* P42/nmc tetragonal HfO2, Y on 12.5% of cation sites, compensating O vacancies on 3.12% of O sites, cell and ions relaxed to zero stress, single Hf28Y4O62 SQS cell: DFT-PBEsol (remark: the same calculation in r2SCAN+rVV10 missed its lab check; the tetragonal cell is distorted, and is tetragonal only on average) energy relative to the polar Pca21 phase -9.3 meV per formula unit
* amorphous Si3N4, surface groups: 4.3 NH2/nm² + 4.3 NH/nm², reaction N-H* + HfCl4 → N-HfCl3* + HCl at a full inhibitor layer of dichlorodimethylsilane (bound by SiMe2Cl2 + H* → SiC2H6Cl* + HCl; 2.6 per nm²), at a gas pressure of 10 Pa, in a 1.16 nm² simulation cell: transition-state theory on r²SCAN+rVV10 (remark: not checked against measurements; its edge-sharing tetrahedra may be unusually reactive; one patch of a glass that a learned potential made; the slab has a lower form; with estimated vibrations) Arrhenius activation energy of the reaction from the adsorbed state (250 °C) 1.37 eV, log10 of the prefactor of the reaction from the adsorbed state in s⁻¹ (250 °C) 13.1, log10 of the rate constant of the reaction from the adsorbed state in s⁻¹ (250 °C) 0.0, log10 of the reverse rate constant in s⁻¹ (250 °C) 4.2, log10 of the reaction probability per collision (250 °C) -12.9
* HfCl4 + AlH(CH3)2 → HfHCl3 + Al(CH3)2Cl (gas-phase ligand exchange): ωB97X-D3(BJ) reaction entropy at 298 K and 1 bar 13.7 J/(mol K), zero-point contribution to the reaction enthalpy 1.4 kJ/mol
* gas-phase oxidative addition Ru(C2H5)Cp(CO) + Si2H6 → Ru(C2H5)(SiH3)2Cp(CO): PW6B95-D3(BJ)//ωB97X-D3(BJ) (remark: the same calculation in ωB97M-V missed its lab check on transition metals' reaction enthalpies; the bond is only partly broken in the product) reaction enthalpy at 298 K -113.3 kJ/mol
* the gas-phase dissociation CFClBrI⁺ → CFClI⁺ + Br: ωB97M-V//ωB97X-D3(BJ) (remark: not checked against measurements) dissociation energy at 0 K 0.55 eV
* tetragonal P42/nmc ZrO2 with Si substituting 3.12% of the cations, cell and ions relaxed to zero stress, single Zr31SiO64 SQS cell: HSE06 on r²SCAN+rVV10 geometries (remark: the same calculation in r2SCAN+rVV10 missed its lab check) energy relative to the polar Pca21 phase -12.1 meV per formula unit
* Br–Zr pair (neutral atoms, isolated), spin treatment: unrestricted, state: lowest found: scalar-relativistic r²SCAN net number of unpaired spins (1.3 Å apart) 3, net number of unpaired spins (1.4 Å apart) 3
* interstitial O in amorphous In-Zn oxide (In:Zn = 5:1), at a site where it rests at charge 0 as a peroxide ion, with O bonded to Zn at 2.05 Å, In at 2.30 Å, In at 2.37 Å, and O bonded to In at 2.12 Å, In at 2.23 Å, In at 2.39 Å, Fermi level at the conduction band minimum, against ½O2: DFT-r2SCAN (remark: a learned potential made the glass; not checked against measurements, and a related check on crystals missed; one site in one model) formation energy (charge 0) 1.00 eV
* S dopant at a symmetric tilt grain boundary in bcc Mo (Σ17, boundary plane (530), rotation axis [001]), interstitial solute, N/A = 1.15 nm⁻²: LAK + Landauer transport (remark: the same calculation in r2SCAN missed its lab check on pure metals' clean boundaries; may not be converged) specific resistance added to the clean boundary's -0.035 fΩ m², specific resistance 0.902 fΩ m², mean electron reflection probability 51.0 %, Landauer conductance per area 0.5660 ×10¹⁵ S/m²
* S at the Σ3 (112)[1-10] symmetric tilt grain boundary in fcc Ir, one solute atom per 0.72 nm²: DFT-r2SCAN (remark: not checked against measurements) free-surface segregation energy from a substitutional site in bulk Ir (negative if bound) (solute at its most stable site on either fracture surface) -5.10 eV
* Si adatom on Ru/Si-terminated Pnma Ru2Si(010), unreconstructed: RPBE + transition-state theory with r²SCAN vibrations (remark: the same calculation in r2SCAN missed its lab check on pure metals' adatoms; this ideal face wouldn't be stable in equilibrium) log10 of the defect's own diffusion coefficient in cm²/s at 300 °C (along [100]) -7.1
* breakup of a free Te(CF3) molecule into atomic tellurium and CF3⁻ on electron capture: CCSD(T)//ωB97X-D3(BJ) (remark: not checked against measurements) thermochemical threshold energy at 0 K 0.34 eV
* reaction TaH3(Cp)* → TaH2(Cp)* + H* on N-terminated ε-TaN(10-11): harmonic transition-state theory on RPBE//rev-vdW-DF2 log10 of the forward rate constant in s⁻¹ (200 °C) 8.1, log10 of the forward rate constant in s⁻¹ (300 °C) 9.1, log10 of the forward rate constant in s⁻¹ (400 °C) 9.8, log10 of the backward rate constant in s⁻¹ (300 °C, per site at unit coverages) 4.1
* RuO4 on O-precovered Ru(10-15) (8.9 O/nm²), 1.35 nm² surface supercell: rev-vdW-DF2 (remark: this method missed its lab check on clean surfaces; the layer rearranges into a higher form than its reference, and a lower one may exist; it may split as it lands; the search may have missed a lower arrangement of the layer) change in adsorption energy from the clean surface (positive if weaker) 2.82 eV
* vapor-phase GaH(NH2)2 splitting into neutral GaH(NH2) and NH2 fragments: CCSD(T)//ωB97X-D3(BJ) (remark: not checked against measurements) bond dissociation energy at 0 K 3.94 eV
* loss of H⁻ on electron attachment to an isolated CF2=CH molecule to leave neutral CF2C, parent molecule: 2,2-difluorovinyl radical: PBE0-D3(BJ)//ωB97X-D3(BJ) (remark: not checked against measurements) thermochemical threshold energy at 0 K 3.99 eV
* an isolated pair of neutral Si and S atoms, lowest electronic state found, relative to the separate atoms: scalar-relativistic LDA (remark: not checked against measurements) interaction energy (0.9 Å apart) 88.10 eV, interaction energy (1 Å apart) 58.63 eV, interaction energy (1.1 Å apart) 37.26 eV, interaction energy (1.2 Å apart) 21.60 eV, interaction energy (1.3 Å apart) 10.59 eV, interaction energy (1.4 Å apart) 3.206 eV
* hydrogen interstitial (H_i) in low-density amorphous InGaZnO4, density 5.53 g/cc, model 4 (168 atoms/cell): HSE06 + transition-state theory with r²SCAN prefactors (remark: a learned potential made the glass; the activation energy is too high, to judge by measurements; corrected for the glass's own relaxation) log10 of the defect's diffusivity in cm²/s (at 100 °C, Fermi level at the conduction band minimum, with trapping at charge -1) -18.7, log10 of the defect's diffusivity in cm²/s (at 200 °C, Fermi level at the conduction band minimum, with trapping at charge -1) -15.1, log10 of the defect's diffusivity in cm²/s (at 300 °C, Fermi level at the conduction band minimum, with trapping at charge -1) -12.8, log10 of the defect's diffusivity in cm²/s (at 400 °C, Fermi level at the conduction band minimum, with trapping at charge -1) -11.2
* Σ27 (115)[1-10] symmetric tilt grain boundary in rock-salt TiN: RPBE (remark: not checked against measurements) work of separation 1.39 J/m²
* reaction Al(acac)(CH3)2* → Al(acac)(CH3)* + CH3* on Al/Rh-terminated RhAl(110), acac: acetylacetonate: optB88-vdW//rev-vdW-DF2 (remark: the same calculation in rev-vdW-DF2 missed its lab check; the saddle has no imaginary mode on a rigid slab; an earlier saddle may be higher) activation barrier from the adsorbed reactant 0.30 eV, energy of the transition state relative to the gas-phase reactant -1.24 eV
* single missing O atom in a stack of monoclinic ZrO2(010) between two TiN(001) electrodes with 5.5 further O atoms per nm², monoclinic ZrO2 region, 4.2 Å away from the last atomic plane of the electrode at interface 2, bonded to 3×Zr, 9.2×10¹³ cm⁻²: LAK (remark: one site in one model) number of Bader electrons that the electrode gains from the defect 0.90
* cubic YSn3: DFT-r2SCAN (remark: not checked against measurements) squared Drude plasma energy 59.5 eV²
* SiO2 on Si(111) (model 2), Si dangling bond (backed by three Si, a centre of the Pb family) near the interface, 1.6 Å into the Si from interface 1: TASK (remark: one site in one model; shallow levels aren't counted) stable charge with the Fermi level at the VBM of Si 0.00 e, stable charge with the Fermi level at the CBM of Si -1 e
* Si (Fd-3m), under a constant hydrostatic pressure of 4 GPa, in tension along [111], other stresses relaxed, stress and strain counted from the hydrostatic state: DFT-r2SCAN true tensile stress (at 15% tensile strain) 24.1 GPa, true tensile stress (at 17.5% tensile strain) 25.4 GPa, true tensile stress (at 20% tensile strain) 25.8 GPa, true tensile stress (at 22.5% tensile strain) 25.5 GPa, true tensile stress (at 25% tensile strain) 24.9 GPa